monoclinic hafnium oxide [P21/c], S substituting for O (SO), charge +1, spin 1/2, on the O site with 3 Hf at a mean 2.08 Å, about C1 symmetry, nucleus: Hf with 6 O at 2.06 to 2.17 Å and 1 S at 2.44 Å, 2.44 Å from the atom with the most spin by r2SCAN on HSE06 geometries (remark: this charge is never the stable one; the isotropic part lacks core polarization) -> A_iso(¹⁷⁷Hf) -16.6 MHz, axial hyperfine constant b of hafnium-177 with A∥ = a + 2b -0.87 MHz